amorphous In-Zn-O with In:Zn = 1:2, O atom (bonded to 2 In and 2 Zn; 3.01 Å from the defect) at an O vacancy (charge 0; the missing O was bonded to 1 In and 3 Zn; nearest metals Zn at 1.7 Å, Zn at 1.8 Å, In at 2.2 Å, Zn at 2.7 Å and In at 3.0 Å) / r2SCAN meta-GGA (remark: such values missed their lab check; a learned potential made the glass; it may ionize in a larger cell; includes a lasting rearrangement of the glass) / ¹⁷O quadrupolar coupling constant C_Q: 1.63 MHz / EFG asymmetry parameter η: 0.13